Simulation summary

With r²SCAN, we obtain for Pd2PtAg2 (R-3m) a mean Bader atomic volume of palladium of 15.3 Å^3, a mean Bader atomic volume of platinum of 16.4 Å^3 and a mean Bader atomic volume of silver of 15.9 Å^3. With r²SCAN, we obtain for Sn3InIr4Ca2 (P-4m2) a mean Bader atomic volume of calcium of 14.3 Å^3, a mean Bader atomic volume of iridium of 26.6 Å^3, a mean Bader atomic volume of indium of 18.5 Å^3 and a mean Bader atomic volume of tin of 20.0 Å^3.